First-principles data

Formula	System	Functional	Remark	⁷¹Ga quadrupole coupling C_Q (eQV_zz/h) [MHz]
amorphous InGaZnO4	Ga atom (bonded to 6 O; to 5 O without the defect; 3.92 Å from the defect) at interstitial H (charge -1; as H on metal; nearest metals Ga at 1.7 Å, Zn at 1.7 Å, Ga at 3.0 Å, In at 3.3 Å and Ga at 3.4 Å)	HSE06 on r²SCAN geometries	such values missed their lab check; a learned potential made the glass; the structure isn't a minimum in HSE06; usually not the lowest form at this charge	-18.3
non-crystalline Ga2O3	Ga atom (bonded to 5 O; 3.46 Å from the defect) at interstitial H (charge -1; as H on metal; nearest metals Ga at 1.5 Å, Ga at 2.3 Å, Ga at 3.0 Å, Ga at 3.4 Å and Ga at 3.5 Å)	HSE06 on r²SCAN geometries	such values missed their lab check; a learned potential made the glass; usually not the lowest form at this charge; includes a lasting rearrangement of the glass	13.1